Sn$_2$GeSeTe$_2$(11-20) surface (space group P3m1, #156), d$_{slab}$ = 8.5 Å; revPBE; ionization energy 4.4 eV
LuGa$_3$(111) surface (space group Pm-3m, #221), d$_{slab}$ = 7.2 Å; DFT-r2SCAN (remark: doubtful); density of states within about 0.2 eV of the Fermi level 0.557 states/eV per atom